Task: estimate the HSE06 result for interstitial Na in MgZn7Se8 (F-43m) (an ordered alloy, with the pure elements as reservoirs) (remark: a lower state may be missing; not checked against measurements).
Answer: formation energy with the Fermi level at midgap -0.19 eV, favoured charge state with the Fermi energy at the middle of the band gap 1 e and defect formation energy of the +1 charge state for EF at the valence band edge -1.44 eV